wurtzite AlN [P63mc], Hf on Al's site next to S on N's site, charge +1, spin 1/2, about Cs symmetry, nucleus: Al with 3 N at 1.85 to 1.86 Å and 1 S at 2.21 Å, 3.83 Å from the atom with the most spin by HSE06 hybrid DFT (remark: the isotropic part lacks core polarization) -> isotropic ²⁷Al HFCC 42.4 MHz, ²⁷Al anisotropic hyperfine constant b (A∥ = a + 2b) 3.72 MHz